Computed values

r²SCAN predicts that Ba3AsAt3 (P21/m) has a computed band gap E$_{g}$ of 1.8 eV.
HSE predicts that ZrCaK$_{2}$Se$_{4}$ (P2/c) has a computed band gap E$_{g}$ of 2.4 eV.
HSE gives Tl2SnSe5 (I4/mcm) a computed band gap E$_{g}$ of 1.0 eV.
DD-r²SCANH with spin-orbit coupling gives Cu2HgI4 (I-42m) a computed band gap E$_{g}$ of 1.6 eV.
DD-RSH-CAM predicts that CaBe2N2 (I4/mcm) has a computed band gap E$_{g}$ of 4.5 eV.
r²SCAN+rVV10 gives germanium(II) fluoride (Pbcn) a computed band gap E$_{g}$ of 4.0 eV.
HSE predicts that Ag2PdBr2Cl4 (Pnnm) has a computed band gap E$_{g}$ of 0.5 eV.
HSE gives MnPdF5 (P-1) a computed band gap E$_{g}$ of 2.8 eV.